DFT results

AuCuSc2(111) surface (space group No. 225) (terminated by a half-occupied layer of Cu, with Sc beneath) was studied in r2SCAN, where its surface energy γ equals 1.39 J/m^2.
F6GaRh(10-14) surface (space group No. 148) (terminated by 2 F, with GaRhF2 beneath, from the bulk band edges) was studied in r2SCAN, where its electron affinity χ equals 6.44 eV.
Within r2SCAN, C5TaTi4(110) surface (space group No. 87) (TiC-terminated, with TiC and TaC beneath) is found to have an out-of-plane displacement of outer titanium atoms (positive away from the slab centre) of -0.15 Å and an out-of-plane displacement of outer carbon atoms (positive away from the slab centre) of -0.06 Å.
Within r2SCAN with HSE06 band edges, a nitrogen-on-zinc antisite defect (NZn) in orthorhombic N2SiZn (space group No. 33) is found to have a (-1/-2) defect level above the top of the valence band of 3.72 eV, a (-1/-2) defect level below the bottom of the conduction band of 1.13 eV, a (-2/-3) defect level above the top of the valence band of 4.09 eV and a (-2/-3) defect level below the bottom of the conduction band of 0.76 eV.
Within r2SCAN, As at infinite dilution in PtSc3Si3 (space group No. 62) (remark: it replaces Si; with a chemical potential of -1.2 eV for the replaced atom) is found to have a solution enthalpy referenced to the pure solute element of -1.68 eV.
Within r2SCAN+rVV10, Cl6Cu2Sn (space group No. 148) is found to have a layer thickness z_max − z_min from atomic coordinates of 2.86 Å, a monolayer strain on release from the crystal of 0.4 %, a repeat distance per layer in the bulk of 5.85 Å and a shortest distance between atoms in adjacent layers of 3.63 Å.
Within r2SCAN+rVV10, CsDySe3Zn(011) surface (space group No. 63) (Zn-terminated, with Se, Se, Se and Cs beneath, from the bulk band edges) (remark: 4f levels left out) is found to have an electron affinity χ of 2.85 eV.
BrF3RbSb(001) surface (space group No. 2) (F-terminated, with Rb beneath) was studied in r2SCAN, where its surface energy γ equals 0.19 J/m^2.